At the r2SCAN on HSE06 geometries level, a selenium substitutional complexed with a tin substitutional in Si (charge +1, spin 1/2, about C3v symmetry, nucleus: Si with 4 Si at 2.35 to 2.36 Å, 3.87 Å from the atom with the most spin, mean of 3 alike) (remark: probably depends on the cell's size; the isotropic part lacks core polarization) shows a ²⁹Si Fermi contact term of -8.43 MHz and a ²⁹Si dipolar hyperfine coupling T (A∥ = a$_{iso}$ + 2T) of -0.69 MHz.
At the r2SCAN-D4/SMD//B3LYP-D4 level, HF-mediated In–N bond scission in the InN model cluster In(NH$_{2}$)$_{2}$(NH$_{3}$)-NHIn(NH$_{2}$)$_{2}$(NH$_{3}$) in water (3 additional explicit H₂O, etchant at 1 mol L⁻¹, path starting with binding of the new group at the metal center) (remark: this method missed its lab check; the change with temperature is unreliable; the metal has fewer neighbors than in many solids, so may react far more easily than its film; the metal may hold too few waters; ωB97M-V's barriers on metals are below measured ones; forms with a further bridge, which can be much lower, were left out) shows a common logarithm of the transition-state theory (TST) rate per bond per second in 1 molar etchant at 80 °C of 4.8.
At the r2SCAN+rVV10 level, the reaction O-Ta(NMe2)4* + NH3 → O-Ta(NH2)(NMe2)3* + HNMe2 (co-reactant's ligand exchange; following O-H* + Ta(NMe2)5 → O-Ta(NMe2)4* + HNMe2; the grafted Ta is bonded to one O of the surface) on α-cristobalite SiO2(101) with 4.9 single silanols per nm² (1.63 nm² cell) (remark: the saddle may be that of another motion) shows a ZPE contribution to the surface reaction barrier E$_{a}$, referenced to the adsorbed reactant of -0.05 eV and a ZPE correction to the transition state energy, referenced to the separated reactants of 0.08 eV.
According to r2SCAN+rVV10//rev-vdW-DF2, the reaction Pt(CH3)2(CO)2* → Pt(CH3)(CO)2* + CH3* on Si-terminated PtSi(011) (axes b < a < c) precovered with 3.8 CH3 per nm² (lateral cell area: 1.58 nm²) (remark: the same calculation in rev-vdW-DF2 missed its lab check on clean surfaces' barriers) has a transition-state energy relative to the adsorbed reactant of 0.30 eV, a transition-state level on the energy profile, with the gas-phase reactant as zero of -1.24 eV and a transition-state energy relative to that on the clean surface, both referenced to the gas phase of 0.14 eV.